First-principles data

1. Fe5CoPd2Pt2 (Pmm2): PET-OMat-S (machine-learned potential) G$_{Hill}$ 53.19 GPa, polycrystalline Young's modulus (Hill) 141.3 GPa, maximum zone-centre phonon frequency ω$_{max}$ of the modelled cell 233.4 1/cm, mixing enthalpy with respect to Pmmm Fe$_5$CoPt$_4$ and Pmmm Fe$_5$CoPd$_4$ -3.914 meV per atom, Poisson's ratio (Hill) 0.328, longitudinal sound velocity v$_l$ (polycrystalline) 4.226 km/s
2. (10$\bar{1}$1)-oriented Fe$_2$CoNi$_2$ surface (R$\bar{3}$m), 8.6 Å film: BEEF-vdW magnetic moment per atom 1.67 μB per atom
3. (10$\bar{1}$0)-oriented Pt$_3$Cu surface (R$\bar{3}$m), 3.9 Å film: PET-MAD-S 1.6 (machine-learned potential) surface formation energy 1.98 J/m2
4. nickel diselenide (P$\bar{3}$m1), two-dimensional crystal, 2 layers: rVV10 density of states within about 0.2 eV of the Fermi energy 0.503 states/eV per atom
5. θ-alumina, point defect Ge$_\text{Al}$ (6-fold site), 1 in 12: DFT-LDA cell spin magnetic moment 0.998 μ_B, maximum local spin moment 0.586 μ_B
6. CuAl3 (P-3m1), Si substituting for Al (site 3 of 7), 8.33% Si: r2SCAN+rVV10 density of states within about 0.4 eV of the Fermi energy 0.351 states/eV per atom
7. Hf$_3$S$_3$Se$_2$Te (P3m1), point defect Cl$_\text{Te}$, 1 in 4: r2SCAN+D3(BJ) substitutional energy -1.31 eV
8. BaYP$_2$O$_8$ (P$\bar{3}$m1): vdW-DF3-opt2 density of states within about 0.4 eV of the Fermi energy 0.765 states/eV per atom
9. (10$\bar{1}$0)-oriented Mg$_3$ZrCu$_4$ surface (R$\bar{3}$m), 6.4 Å film: HISS calculated bandgap 0.00 eV
10. (110)-oriented Heusler NbCo$_2$Ga surface, 6.2 Å film: BEEF-vdW density of states within about 0.2 eV of the Fermi energy 0.847 states/eV per atom, spin polarization around the Fermi energy -3.98 %
11. ordered Na$_{0.5}$Li$_{0.5}$BeAs (P$\bar{3}$m1): TASK (remark: doubtful) m$_e$* 0.67 m_0
12. (110)-oriented IrPdSi$_2$ surface (Pmc2$_1$), 9.0 Å film: r2SCAN meta-GGA surface formation energy 1.60 J/m2